apatite-type Ca5(PO4)3Br: calculated and measured properties

Density: experiment: 3.376 g/cm³ (apatite, X-ray density, from lattice parameters) | calculated: DFT-HSE06 3.33 g/cm³; DFT-r2SCAN 3.37 g/cm³